HSE06 predicts that the spinel manganese thiochromite(100) surface (space group Fd$\bar{3}$m) (top layer half a plane of Mn, then 2 S, from the bulk band edges) has an ionization potential (IP) of 6.9 eV.

r2SCAN+rVV10 with HSE06 band edges gives a Sn-on-In substitution (Sn$_\text{In}$) in BaIn$_2$Se$_4$ (space group Fddd) (site 32h at 0.12 0.26 0.75) a PL FWHM (300 K, hole capture, initial charge 0) of 0.41 eV.